Simulation summary

The reaction Si-Si + HF → Si-F + H-Si of one molecule with one Si-Si bond in a-Si:H with 10 at.% H (H₁₂Si₁₀₈ model) (cleaving one typical 2.36 Å bond, attacked Si 4-fold and leaving Si 4-fold coordinated by Si, angles to the bond at the leaving atom 88°, 102° and 111°) was studied in r²SCAN+rVV10 (remark: a learned potential made the glass), where its calculated Γ-point band gap of the cell before the molecule is introduced equals 1.17 eV, its calculated cell bandgap at the Γ point with the molecule adjacent, prior to reaction equals 1.22 eV and its calculated Γ-point band gap of the product supercell equals 0.84 eV.

The reaction Si-N + HF → Si-F + H-N of one molecule with one Si-N bond in hydrogenated amorphous silicon carbonitride (SiCN:H) with 39% H (modelled as Si36N22C28H54) (at one 1.77 Å bond picked as typical, with the attacked Si bonded to 1 N and 3 C, and the leaving N to 3 Si at angles of 113° and 119° to the bond) was studied in PBE0-D3(BJ) on r²SCAN+rVV10 geometries (remark: the glass is a bond-switching model), where its calculated Γ-point band gap of the cell before the molecule is introduced equals 5.49 eV, its calculated cell bandgap at the Γ point with the molecule adjacent, prior to reaction equals 5.54 eV and its calculated Γ-point band gap of the product supercell equals 5.46 eV.

Within PBE0-D3(BJ) on r²SCAN+rVV10 geometries, the reaction B-C + H2 → B-H + H-C of one molecule with one B-C bond in Si₂₈B₂₄N₅₄C₈H₁₀ model of amorphous SiBCN with 8 at.% hydrogen (for a single site chosen for its low-energy transition state, bond length 1.72 Å, the B under attack bound to 1 N and 2 C and the departing C to 4 B, B–C–B angles to the bond 87°, 109° and 119°) (remark: the glass is a bond-switching model; this glass's gap and easiest reactions may be those of defects) is found to have a calculated Γ-point band gap of the cell before the molecule is introduced of 3.82 eV, a calculated cell bandgap at the Γ point with the molecule adjacent, prior to reaction of 3.82 eV, a calculated gamma-point energy gap of the simulation cell at the TS geometry of 3.81 eV and a calculated Γ-point band gap of the product supercell of 3.76 eV.

The reaction Si-O + H2 → Si-H + H-O of one molecule with one Si-O bond in non-crystalline SiO₂ (one bond selected for low ETS, r = 1.62 Å, CN(attacked Si) = 4 O, CN(leaving O) = 2 Si, θ(Si–O–Si) = 132°) was studied in r²SCAN+rVV10 (remark: a learned potential made the glass), where its calculated Γ-point band gap of the cell before the molecule is introduced equals 6.27 eV, its calculated cell bandgap at the Γ point with the molecule adjacent, prior to reaction equals 6.32 eV, its calculated gamma-point energy gap of the simulation cell at the TS geometry equals 6.04 eV and its calculated Γ-point band gap of the product supercell equals 6.18 eV.

The reaction P-O + H2 → P-H + H-O of one molecule with one P-O bond in BPSG oxide with atomic ratios B/Si = 3/14 and P/Si = 2/14 (simulation cell Si₂₈B₆P₄O₇₅) (local environment of one typical 1.56 Å bond: 4 O around the attacked P, 1 P and 1 Si around the departing O, with a 143° bond angle at the latter) was studied in PBE0-D3(BJ) on r²SCAN+rVV10 geometries (remark: the glass is a bond-switching model), where its calculated Γ-point band gap of the cell before the molecule is introduced equals 7.73 eV, its calculated cell bandgap at the Γ point with the molecule adjacent, prior to reaction equals 7.82 eV and its calculated Γ-point band gap of the product supercell equals 7.80 eV.

Within PBE0-D3(BJ) on r²SCAN+rVV10 geometries, the reaction P-O + H2 → P-H + H-O of one molecule with one P-O bond in phosphosilicate glass with one P to eight Si (modelled as Si32P4O74) (at one 1.59 Å bond picked as typical, with the attacked P bonded to 4 O, and the leaving O to 2 P at an angle of 133° to the bond) (remark: the glass is a bond-switching model; the highest of 2 saddles; the H passes by way of another atom; a higher saddle may lie on the way) is found to have a calculated gamma-point energy gap of the simulation cell at the TS geometry of 6.68 eV.

The reaction Si-CH3 + HCl → Si-Cl + CH4 of one molecule with one Si-CH3 bond in organosilicate glass (SiCOH) with one methyl group to each Si (modelled as Si22C22O33H66) (at one 1.84 Å bond picked as typical, with the attacked Si bonded to 3 O and 1 C, and the leaving C to 3 H and 1 Si at angles of 111°, 111° and 111° to the bond) was studied in PBE0-D3(BJ) on r²SCAN+rVV10 geometries (remark: the glass is a bond-switching model), where its calculated Γ-point band gap of the cell before the molecule is introduced equals 7.60 eV, its calculated cell bandgap at the Γ point with the molecule adjacent, prior to reaction equals 7.74 eV, its calculated gamma-point energy gap of the simulation cell at the TS geometry equals 6.45 eV and its calculated Γ-point band gap of the product supercell equals 7.73 eV.

The reaction Si-O + HBr → Si-Br + H-O of one molecule with one Si-O bond in amorphous organosilicate dielectric (SiCOH) averaging 0.67 methyl groups per silicon atom (simulated as Si₂₇C₁₈O₄₅H₅₄) (attack at the Si of one SiO3C1 unit, 1.63 Å bond picked for low saddle-point energy, leaving O shared by 2 Si with a bridging angle of 140°) was studied in PBE0-D3(BJ) on r²SCAN+rVV10 geometries (remark: the glass is a bond-switching model), where its calculated Γ-point band gap of the cell before the molecule is introduced equals 7.88 eV, its calculated cell bandgap at the Γ point with the molecule adjacent, prior to reaction equals 7.49 eV, its calculated gamma-point energy gap of the simulation cell at the TS geometry equals 7.04 eV and its calculated Γ-point band gap of the product supercell equals 7.75 eV.

Within PBE0-D3(BJ) on r²SCAN+rVV10 geometries, the reaction Si-O + H2O → Si-OH + H-O of one molecule with one Si-O bond in non-crystalline Hf₂Si₂O₅N₂ (local environment of one typical 1.59 Å bond: 4 O around the attacked Si, 1 Si and 1 Hf around the departing O, with a 129° bond angle at the latter) (remark: a learned potential made the glass; the attacked bond doesn't fully break) is found to have a calculated gamma-point energy gap of the simulation cell at the TS geometry of 5.26 eV and a calculated Γ-point band gap of the product supercell of 5.29 eV.

Within PBE0-D3(BJ) on r²SCAN+rVV10 geometries, the reaction Si-N + HF → Si-F + H-N of one molecule with one Si-N bond in Si₄₀O₄₀N₁₈C₁₀H₁₄ model of amorphous SiOCN with 11 at.% hydrogen (for one 1.77 Å bond taken as typical, with N (3-fold coordinated by Si, at 107° and 122° to the bond) displaced from the attacked Si (coordinated to 1 O, 2 N and 1 C)) (remark: the glass is a bond-switching model; the molecule splits at another bond first; the attacked bond doesn't fully break) is found to have a calculated Γ-point band gap of the product supercell of 6.48 eV.

The reaction Si-Si + H2O → Si-OH + H-Si of one molecule with one Si-Si bond in amorphous SiC:H dielectric whose H atomic fraction is 42% (represented by Si₄₀C₄₄H₆₀) (at one 2.49 Å bond picked for a low product, with the attacked Si bonded to 1 H, 2 C and 1 Si, and the leaving Si to 3 C and 1 Si at angles of 98°, 107° and 135° to the bond) was studied in PBE0-D3(BJ) on r²SCAN+rVV10 geometries (remark: the glass is a bond-switching model), where its calculated Γ-point band gap of the cell before the molecule is introduced equals 4.47 eV, its calculated cell bandgap at the Γ point with the molecule adjacent, prior to reaction equals 4.46 eV, its calculated gamma-point energy gap of the simulation cell at the TS geometry equals 4.19 eV and its calculated Γ-point band gap of the product supercell equals 4.56 eV.

The reaction Si-O + H2O → Si-OH + H-O of one molecule with one Si-O bond in non-crystalline HfSiO₄ (attack on Si bonded to 4 O, cleaving one 1.68 Å bond to O that bridges 2 Si at 130°, site chosen for low product energy) was studied in PBE0-D3(BJ) on r²SCAN+rVV10 geometries (remark: a learned potential made the glass), where its calculated Γ-point band gap of the cell before the molecule is introduced equals 6.72 eV, its calculated cell bandgap at the Γ point with the molecule adjacent, prior to reaction equals 6.79 eV, its calculated gamma-point energy gap of the simulation cell at the TS geometry equals 6.36 eV and its calculated Γ-point band gap of the product supercell equals 6.86 eV.